Simulation summary

[r2SCAN meta-GGA] SrAuF4 [I4/mcm], neutral Au interstitial, 24-atom cell, from the pure elements (remark: doubtful): formation energy = 1.21 eV
[HISS] orthorhombic MnFe₂Ga [Immm], (010) surface, 6.0 Å thick: net magnetic moment = 2.38 μB/atom
[DFT-LDA] trigonal LaAl₂Si₂ [P3̄m1], neutral N in an interstitial position, 45-atom supercell: density of states within about 0.4 eV of the Fermi level = 0.316 states/eV per atom
[GGA-PBEsol] BaMo3Te3 [P63/m], (0001) surface, 9.1 Å film: surface energy = 0.82 J/m2
[PET-MAD-S 1.6 (machine-learned potential)] cubic LiNbOsSn [F4̄3m], (110) surface, 11.1 Å thick: surface energy = 1.55 J/m2
[GGA-PBEsol] tetragonal BaAuIn₂Si [I4mm]: elastic constant C33 = 103.5 GPa, elastic constant C44 = 38.90 GPa, Poisson's ratio (Hill average) = 0.296, longitudinal speed of sound in a polycrystal = 3.546 km/s, transverse speed of sound in a polycrystal = 1.908 km/s, elastic Debye temperature = 218.6 K
[HISS] Ge5S2SeTe2 [Cm], (010) surface, 4.0 Å film: ionization energy = 5.54 eV
[r2SCAN+rVV10] tetragonal Co₃Pt₄Ni [I4/mmm], neutral vacancy on the Co sublattice (next to 4 Ni and 8 Pt), 32-atom supercell: density of states within about 0.4 eV of the Fermi level = 0.812 states/eV per atom, spin polarisation near the Fermi level = -58.99 %, net spin moment of the cell = 32.78 μB, largest spin moment on one atom = 2.244 μB
[GGA-PBEsol] Ba4Cd2AsP3 [Cm]: mean electron effective mass = 0.46 m_e
[HSE06 hybrid DFT] Ge2Si3 [I41], B substituting for Si (next to 1 Ge and 3 Si), 1 in 24 (remark: doubtful: it includes the strain energy of another functional's geometry): substitution energy = 1.12 eV
[r2SCAN meta-GGA] tetragonal WPt₉Cu₂ [P4/mmm]: lattice constant a = 3.898 Å, lattice constant c = 11.61 Å
[r2SCAN+rVV10] rhombohedral MgLaPt₄Al₂ [R3̄m]: calculated band gap = 0.00 eV
[GGA-PBEsol] monoclinic Yb₂OS₂ [P2₁/c], (010) surface, 10.0 Å thick (remark: 4f levels left out): electron affinity = 3.52 eV
[GGA-PBEsol] orthorhombic BaGa₂Te₄ [Cccm]: hole mass (harmonic mean over directions) = 0.278 m_e, shear modulus (Hill average) = 13.77 GPa, Young's modulus (Hill average) = 34.61 GPa, highest zone-centre vibration of the computed cell = 235.5 cm⁻¹, Poisson's ratio (Hill average) = 0.257, longitudinal speed of sound in a polycrystal = 2.767 km/s
[r2SCAN meta-GGA] tetragonal Ba₅CaMg₄ [P4/mmm]: volume = 44.5 Å³/atom
[rSCAN] tetragonal CaMgMo₂O₈ [P422] (remark: doubtful): hole mass (harmonic mean over directions) = 1.820 m_e